Formula & Space group & System & Functional & Remark & Result \\
\hline
C16 Al₂Cu & - & - & MS2 & - & density of states within about 0.4 eV of the Fermi energy 0.338 states/eV per atom \\
Au₈Ga₂Sb & C2/m & - & BEEF-vdW & - & density of states within about 0.4 eV of the Fermi energy 0.297 states/eV per atom \\
Cu3Au-type Pt₃In & - & Fe_In, site fraction 1/8 & DFT-HSE06 & - & density of states within about 0.4 eV of the Fermi energy 0.432 states/eV per atom; spin polarization near EF -15.68 %; maximum site-projected spin moment 3.875 Bohr magnetons \\
BaMoO₃ & R-3m & Ce_Ba, site fraction 1/7 & PBEsol+SOC & - & density of states within about 0.4 eV of the Fermi energy 0.715 states/eV per atom \\
BaFeRhAs2 & I-4m2 & neutral Fe vacancy, 25-atom cell & DFT-PBEsol & - & density of states within about 0.4 eV of the Fermi energy 0.617 states/eV per atom \\
Ti₆CuAl₅ & Cmmm & - & HISS & - & density of states within about 0.4 eV of the Fermi energy 0.575 states/eV per atom \\
Y₃RhPd₂Sn₃ & P31m & Cd_Sn, site fraction 1/9 & HSEsol & - & density of states within about 0.4 eV of the Fermi energy 0.345 states/eV per atom \\
Y5Ga2Sn & Fmmm & - & vdW-DF3-opt1 & - & density of states within about 0.4 eV of the Fermi energy 1.076 states/eV per atom \\
rock salt NbC & - & P_C, site fraction 1/27 & DFT-PBEsol & - & density of states within about 0.4 eV of the Fermi energy 0.377 states/eV per atom \\
LaNiAgSi2 & P4/nmm & neutral Ag vacancy, 30-atom cell & DFT-HSE06 & - & density of states within about 0.4 eV of the Fermi energy 0.316 states/eV per atom \\
A15 V3Ge & Pm-3n & Rh substituting for Ge, 1 in 8 & HSE12 & - & density of states within about 0.4 eV of the Fermi energy 0.623 states/eV per atom \\
Ti3CS & Cmcm & - & DFT-HSE06 & - & density of states within about 0.4 eV of the Fermi energy 0.321 states/eV per atom \\
CsRbCd2Sb2 & P4mm & - & DFT-PBEsol & - & density of states within about 0.4 eV of the Fermi energy 0.112 states/eV per atom; Hill-averaged shear modulus GH 10.49 GPa; E_Hill 26.72 GPa; elastic tensor component C11 44.04 GPa; elastic tensor component C12 9.41 GPa; elastic tensor component C13 12.42 GPa \\
ZrTiW₂Si₈ & C222 & - & DFT-PBEsol & - & density of states within about 0.4 eV of the Fermi energy 0.347 states/eV per atom \\
Ag₂Cu₃ & P4/nmm & Cd_Ag (13-fold site), site fraction 1/16 & r2SCAN+rVV10 & - & density of states within about 0.4 eV of the Fermi energy 0.281 states/eV per atom \\
Ru₂Al₃ & I4/mmm & As_Al (next to 9 Al and 5 Ru), site fraction 1/27 & r2SCAN+rVV10 & - & density of states within about 0.4 eV of the Fermi energy 0.268 states/eV per atom \\
ordered Zr₀.₅Ti₀.₅Se₂ & P2/m & In_Ti, site fraction 1/4 & HSE06+D3(BJ) & - & density of states within about 0.4 eV of the Fermi energy 0.215 states/eV per atom \\
NbRhCoGa & I-4m2 & neutral Ga vacancy, 32-atom cell & DFT-PBEsol & - & density of states within about 0.4 eV of the Fermi energy 0.521 states/eV per atom \\
RuIr3 & P4/mmm & Au substituting for Ir (next to 8 Ir and 4 Ru), 1 in 24 & optB86b-vdW & - & density of states within about 0.4 eV of the Fermi energy 0.947 states/eV per atom \\
ordered Ta₀.₅Nb₀.₅C & P4/mmm & - & rev-vdW-DF2 & - & density of states within about 0.4 eV of the Fermi energy 0.334 states/eV per atom \\
corundum-type V2O3 & R-3c & H substituting for O, 1 in 24 & r2SCAN+D3(BJ) & - & density of states within about 0.4 eV of the Fermi energy 0.443 states/eV per atom; spin polarization near EF 99.11 %; net spin magnetic moment per cell 33 Bohr magnetons; maximum site-projected spin moment 1.766 Bohr magnetons \\
MgLa2Al & P4/mmm & neutral Mg-on-Al antisite, 32-atom cell & DFT-r2SCAN & - & density of states within about 0.4 eV of the Fermi energy 0.785 states/eV per atom \\
Mg₂InN & R-3m & neutral V_Mg, periodic cell with 28 atoms & DFT-PBEsol & doubtful & density of states within about 0.4 eV of the Fermi energy 0.260 states/eV per atom \\
ScHfZr₂N & P2/m & Sn_Zr, site fraction 1/12 & DFT-r2SCAN & - & density of states within about 0.4 eV of the Fermi energy 0.835 states/eV per atom \\